DFT results

Formula	Case	Functional	Remark	ΔE_ads for the molecularly adsorbed state (negative = stable) [eV]
clean (100) surface of TiN	(2,4-dimethylpentadienyl)(ethylcyclopentadienyl)ruthenium adsorbed on a full inhibitor layer of bis(dimethylamino)dimethylsilane (bound by SiMe2(NMe2)2 → SiC4H12N* + C2H6N*; 1.1 per nm²), A = 1.78 nm² per cell	rev-vdW-DF2//r²SCAN+rVV10	not checked against measurements; its electronic state is in doubt	-0.61
OH-terminated amorphous SiO₂ (4.1 OH nm⁻²)	(cyclopentadienyl)indium adsorbed, A = 1.45 nm² per cell	r²SCAN+rVV10	not checked against measurements; one patch of a glass that a learned potential made; the reference surface relaxed to a lower form; the slab has a lower form	-0.85
clean (110) facet of W	bis(ethylbenzene)molybdenum adsorbed, A = 1.13 nm² per cell	optB88-vdW//r²SCAN+rVV10	not checked against measurements; a lower, reacted state exists; a structure isn't fully relaxed; crowded by its periodic images; the adsorbed molecule has a nearly broken bond	-3.85
clean (111) facet of Cu	HfCl4 adsorbed on a full inhibitor layer of ethanethiol (bound by EtSH → C2H5S* + ½ H2; 6.1 per nm²), less one molecule per cell,, A = 1.48 nm² per cell	rev-vdW-DF2//r²SCAN+rVV10	not checked against measurements; the inhibitors move aside, over an unknown barrier	-0.84
amorphous Si3N4 with 4.3 NH2 and 4.3 NH per nm²	tetraisopropoxohafnium adsorbed on a full inhibitor layer of acetic acid (bound by AcOH + NH2* → C2H3O2* + NH3; 4.3 per nm²), 1.16 nm² cell	HSE06-D3(BJ)//r²SCAN+rVV10	not checked against measurements; crowded by its periodic images; one patch of a glass that a learned potential made; the slab has a lower form	-0.95
OH-terminated amorphous HfO₂ (6.7 OH nm⁻²)	tetrakis(tert-butoxo)hafnium adsorbed on a full inhibitor layer of trimethoxy(propyl)silane (bound by Si(nPr)(OMe)3 + H* → SiC5H13O2* + CH4O; 2.5 per nm²), A = 1.19 nm² per cell	ωB97M-V//r²SCAN+rVV10	not checked against measurements; crowded by its periodic images; one patch of a glass that a learned potential made	-1.05
bare Mo(110)	bis(tert-butylimido)bis(dimethylamido)molybdenum adsorbed on a full inhibitor layer of aniline (bound by aniline → C6H6N* + ½ H2; 2.6 per nm²), 1.54 nm² cell	r²SCAN+rVV10	not checked against measurements	-0.95
clean (0001) facet of Ru	bis(ethylcyclopentadienyl)ruthenium adsorbed on a full inhibitor layer of isopropanol (bound by iPrOH → C3H7O* + ½ H2; 3.8 per nm²), A = 1.57 nm² per cell	rev-vdW-DF2//r²SCAN+rVV10	not checked against measurements	-0.54
hydroxylated (1̄11) surface of monoclinic ZrO₂, with 4.5 bridging OH groups per nm²	bis(cyclopentadienyl)dihydridomolybdenum adsorbed, A = 1.33 nm² per cell	rev-vdW-DF2//r²SCAN+rVV10	not checked against measurements; includes a rearrangement of the surface	-0.85
Cu2O(100) with 5.6 bridging OH per nm² (a model of copper's native oxide)	tricarbonyl(trimethylenemethane)ruthenium adsorbed on a full inhibitor layer of butanethiol (bound by BuSH + OH* → C4H9S* + H2O; 5.6 per nm²), 1.43 nm² cell	HSE06-D3(BJ)//r²SCAN+rVV10	not checked against measurements	-0.37
amorphous TiO2 with 4.1 OH per nm²	tetrakis(dimethylamido)hafnium adsorbed on a full inhibitor layer of butanethiol (bound by BuSH + OH* → C4H9S* + H2O; 2.7 per nm²), 1.46 nm² cell	HSE06-D3(BJ)//r²SCAN+rVV10	not checked against measurements; one patch of a glass that a learned potential made	-1.95
OH-terminated amorphous Al₂O₃ (7.2 OH nm⁻²)	W(CO)6 adsorbed, A = 1.11 nm² per cell	ωB97M-V//r²SCAN+rVV10	not checked against measurements; includes a surface proton's move; one patch of a glass that a learned potential made; the slab has a lower form	-0.86